DFT results

Formula & Functional & Formation energy per atom [eV per atom] \\
\hline
A15 Nb₃Ga & LDA & -0.21 \\